{"formula": "CuMgScTe₃", "sg": "P2₁/m, monoclinic", "xc": "r²SCAN+rVV10", "remark": "elastically unstable", "crystal density [g cm⁻³]": 5.67}
{"formula": "Ag₂VF₇", "sg": "C2/c, monoclinic", "xc": "r²SCAN", "crystal density [g cm⁻³]": 4.76}
{"formula": "BaSrNbWO₆", "sg": "F4̄3m, cubic", "xc": "r²SCAN+U", "crystal density [g cm⁻³]": 7.32}
{"formula": "ordered SrZn₂In₁.₅Ga₀.₅", "sg": "P4̄m2, tetragonal", "xc": "r²SCAN", "crystal density [g cm⁻³]": 6.13}
{"formula": "Ba2VF8", "sg": "C2/m", "xc": "r²SCAN+U", "crystal density [g cm⁻³]": 4.67}
{"formula": "La2Pt4CuSb3", "sg": "P-4m2", "xc": "r²SCAN", "crystal density [g cm⁻³]": 11.4}
{"formula": "Ga₃Ge", "sg": "P4/mmm, tetragonal", "xc": "r²SCAN", "remark": "elastically unstable", "crystal density [g cm⁻³]": 6.39}
{"formula": "BaTiSe3", "sg": "P63/mmc", "xc": "r²SCAN+rVV10", "remark": "elastically unstable", "crystal density [g cm⁻³]": 5.46}
{"formula": "Ba₆SrCa₅", "sg": "Cmmm, orthorhombic", "xc": "r²SCAN", "crystal density [g cm⁻³]": 2.75}
{"formula": "La₅Cu₂Au", "sg": "I4/mcm, tetragonal", "xc": "r²SCAN", "crystal density [g cm⁻³]": 7.47}
{"formula": "Sr₂Pt₄AgSb₃", "sg": "P4̄m2, tetragonal", "xc": "r²SCAN", "crystal density [g cm⁻³]": 10.4}
{"formula": "SrCu2TiS4", "sg": "I222", "xc": "r²SCAN", "crystal density [g cm⁻³]": 3.82}
{"formula": "Ti2Co", "sg": "Fd-3m", "xc": "r²SCAN", "crystal density [g cm⁻³]": 5.86}
{"formula": "PdSnSb", "sg": "F-43m", "xc": "r²SCAN", "remark": "elastically unstable", "crystal density [g cm⁻³]": 8.20}
{"formula": "ordered SrPd₂In₁.₅Ga₀.₅", "sg": "P4̄m2, tetragonal", "xc": "r²SCAN", "crystal density [g cm⁻³]": 7.42}
{"formula": "MnHfF₆", "sg": "Fm3̄m, cubic", "xc": "r²SCAN+U", "crystal density [g cm⁻³]": 4.15, "expt.": "density 4.25 g/cm³ (X-ray density, X-ray powder diffraction)"}
{"formula": "Co2Fe3Sn(PO4)6", "sg": "P1", "xc": "r²SCAN+U", "crystal density [g cm⁻³]": 3.70}
{"formula": "CoPt5", "sg": "C2/m", "xc": "r²SCAN", "crystal density [g cm⁻³]": 19.4}
{"formula": "HfNb₂In", "sg": "P4/mmm, tetragonal", "xc": "r²SCAN", "remark": "elastically unstable", "crystal density [g cm⁻³]": 10.2}
{"formula": "La₂MnSbO₇", "sg": "Imma, orthorhombic", "xc": "r²SCAN+U", "crystal density [g cm⁻³]": 6.34}
{"formula": "Sr₂AgIn₄Ga₃", "sg": "P4̄m2, tetragonal", "xc": "r²SCAN", "crystal density [g cm⁻³]": 6.36}
{"formula": "CaTiF₆", "sg": "C2/m, monoclinic", "xc": "r²SCAN", "crystal density [g cm⁻³]": 2.47}
{"formula": "NaZn3(H2AsO4)(AsO4)2", "sg": "C2/c", "xc": "r²SCAN", "crystal density [g cm⁻³]": 4.58, "expt.": "density 4.49 g/cm³ (o'danielite, calculated from X-ray cell)"}
{"formula": "Ba₂LaPt", "sg": "P4/nmm, tetragonal", "xc": "r²SCAN", "crystal density [g cm⁻³]": 5.49}
{"formula": "La2RhIn", "sg": "Pnma", "xc": "r²SCAN", "crystal density [g cm⁻³]": 7.22}
{"formula": "Ba₆Ni₇F₂₆", "sg": "Immm, orthorhombic", "xc": "r²SCAN+U", "crystal density [g cm⁻³]": 5.33}
{"formula": "BaCu2F8", "sg": "I422", "xc": "r²SCAN", "crystal density [g cm⁻³]": 3.87}
{"formula": "SnO", "sg": "Cmce, orthorhombic", "xc": "r²SCAN+rVV10", "crystal density [g cm⁻³]": 6.33, "expt.": "SnO (P4/nmm): density 6.45 g/cm³ (given as specific gravity)"}
{"formula": "K2BaCu(NO2)6", "sg": "Fmmm", "xc": "r²SCAN", "crystal density [g cm⁻³]": 2.91, "expt.": "density 2.871 g/cm³ (orthorhombic, single crystal, measured density)"}
{"formula": "CuMg₂Co₃O₈", "sg": "R3m, rhombohedral", "xc": "r²SCAN+U", "crystal density [g cm⁻³]": 5.16}
{"formula": "Ba₇Fe₅Ge₂O₂₀", "sg": "R3̄m, rhombohedral", "xc": "r²SCAN+U", "crystal density [g cm⁻³]": 5.97}
{"formula": "ordered Hf₀.₅Ti₀.₅O₂", "sg": "I4₁/a, tetragonal", "xc": "r²SCAN", "remark": "elastically unstable", "crystal density [g cm⁻³]": 7.57, "expt.": "Hf0.5Ti0.5O2 (Pbcn): density 7.21 g/cm³"}